Computed values

| Formula | Case | Theory | Remark | Height of the crossing point above the initial-state minimum in the configuration coordinate diagram, hole capture at q = -1 [eV] | Hole capture barrier from Marcus theory (initial charge state -1) [eV] |
|---|---|---|---|---|---|
| monoclinic hafnium(IV) oxide | palladium-on-hafnium substitution, net spin moment: 0 μB for charge 0, 1 μB for charge -1 | DD-r2SCAN | the host also self-traps holes; such barriers missed their lab check, and real ones can be far lower | 0.50 | 0.37 |